DFT results

MgY₂Te₄ in #187
functional: MS2
CBM effective mass: 1.01 mₑ